r²SCAN predicts that Th₂IrS in I4₁/amd, #141 has a ΔEf of -1.6 eV per atom.
r²SCAN gives LiNbO3-type FeInO₃ a ΔEf of -1.7 eV per atom.
r2SCAN+rVV10 predicts that AlSnAsO₄ in P2₁/m, #11 has a ΔEf of -2.0 eV per atom.
HSE gives Sr₃La₃Al₃Ti₂ReO₁₈ in Cm, #8 a ΔEf of -3.2 eV per atom.